Calculations on Zn2EuGe2 in P4/nmm with r2SCAN meta-GGA yield a mean Bader charge (Eu) of 1.34 e, a mean Bader charge (Zn) of 0.08 e and a mean Bader charge (Ge) of -0.75 e.
Calculations on Mn2SrCsCl8 in P-3 with r²SCAN+U+rVV10 yield a mean Bader charge (Cs) of 0.89 e, a mean Bader charge (Sr) of 1.63 e, a mean Bader charge (Mn) of 1.48 e and a mean Bader charge (Cl) of -0.68 e.
Calculations on In3Au2RhGd3 in P-62m with r2SCAN meta-GGA yield a mean Bader charge (Gd) of 1.57 e, a mean Bader charge (Rh) of -1.26 e, a mean Bader charge (Au) of -1.64 e and a mean Bader charge (In) of -0.06 e.
Calculations on Zn6Rh in Fm-3m with r2SCAN meta-GGA yield a mean Bader charge (Rh) of -0.77 e and a mean Bader charge (Zn) of 0.13 e.
Calculations on CoCs2Br4Cl2 in Immm with r²SCAN+U+rVV10 yield a mean Bader charge (Cs) of 0.85 e, a mean Bader charge (Co) of 1.17 e, a mean Bader charge (Br) of -0.43 e and a mean Bader charge (Cl) of -0.58 e.
With r2SCAN meta-GGA, we obtain for Rh3Tl2NaO8 in R3m a mean Bader charge (Na) of 0.88 e, a mean Bader charge (Tl) of 1.32 e, a mean Bader charge (Rh) of 1.44 e and a mean Bader charge (O) of -0.98 e.
Calculations on YAgAu4Al2 in R-3m with r2SCAN meta-GGA yield a mean Bader charge (Y) of 1.87 e, a mean Bader charge (Ag) of 0.12 e, a mean Bader charge (Au) of -1.36 e and a mean Bader charge (Al) of 1.72 e.
Calculations on In3Rh2Ba in Cmcm with r2SCAN meta-GGA yield a mean Bader charge (Ba) of 1.21 e, a mean Bader charge (Rh) of -0.84 e and a mean Bader charge (In) of 0.16 e.